HfScN₂ in P6₃/mmc, C_N defect, on 1 of 16 sublattice sites | TM | density of states N(E) averaged over approximately EF ± 0.4 eV: 0.257 states/eV per atom